Computed values

[MACE-MPA-0 (machine-learned potential)] SnGeO4 (I41md): GeO₂–SnO₂ mixing energy (P42/mnm endmembers as reference) = 41.70 meV per atom
[optB88-vdW] ordered Sn₀.₂₅Ge₀.₇₅O₂ (Immm, no. 71): GeO₂–SnO₂ mixing energy (P42/mnm endmembers as reference) = 38.07 meV per atom